| formula | space group | case | functional | result |
|---|---|---|---|---|
| Co5Ge | P-3m1, #164 | - | LDA | N(E) within ~0.2 eV of EF 1.743 states/eV per atom; spin polarization P close to the Fermi level -70.09 %; largest atomic spin magnetic moment 1.600 μ_B |
| Cd2Zn3S2Te3 | R3m | +2% biaxial strain in the (0001) plane | HSE06 | mean atomic volume 28.3 A^3/atom |
| sodium metaniobate (NaNbO3) | P4mm, #99 | +3.6% shear strain between [001] and [110] | HSE06 | conduction-band effective mass 0.49 m₀ |
| Ir7Ge | Fm-3m, #225 | - | PBEsol | calculated band-gap energy 0.00 eV |
| Ti2WCN2 | I4mm, #107 | at 8 GPa | r²SCAN | N(E) within ~0.4 eV of EF 0.375 states/eV per atom |
| CH4N2O | P4/nmm, #129 | - | LDA | mean atomic volume 7.9 A^3/atom |
| NpAlGa | P6/mmm, #191 | +3.6% biaxial strain in the (0001) plane | TM | N(E) within ~0.4 eV of EF 1.210 states/eV per atom; spin polarization P close to the Fermi level 32.53 %; largest atomic spin magnetic moment 3.843 μ_B |
| ordered Ga0.5Al0.5Bi | Pmm2, #25 | +3% biaxial strain in the (001) plane | r²SCAN | maximum first-shell bond length around gallium 2.785 Å; relative change in the (001) interplanar spacing -2.982 % |
| Ta2CoAl3 | R-3m | - | SevenNet-l3i5 (machine-learned potential) | bulk modulus 169 GPa |
| La2OsCuSi4 | Amm2, #38 | - | r²SCAN | mean atomic volume 18.9 A^3/atom |
| Ta3W6Mo2 | C2/m, #12 | - | r²SCAN | formation energy from the elements -0.09 eV per atom |
| Li4CuBr5 | R3m, #160 | +2% uniaxial strain along [11-20] | PBEsol | calculated minimum vertical band gap 1.557 eV |